DFT results

crystal & method & band offset VBM(film) − VBM(substrate) [eV] & band offset CBM(film) − CBM(substrate) [eV] \\
\hline
chromium triiodide (0001) (R-3) on top of zirconium silicate (100) (I41/amd) & r2SCAN+rVV10 with HSE06 band edges & 3.08 & -1.93 \\
silica (001) (P41212) on top of chromia (10-11) (R-3c), coincidence cell 2 & r2SCAN+rVV10 with HSE06 band edges & -1.64 & 1.37 \\
potassium bromide (100) (Fm-3m) on top of strontium telluride (100) (Fm-3m) & r2SCAN+rVV10 with HSE06 band edges & -2.84 & 0.478 \\
Fd-3m Ge(100) on Pmc21 InGaN2(100) [wurtzite (11-20)] & r2SCAN+rVV10 with HSE06 band edges & 1.66 & 0.737 \\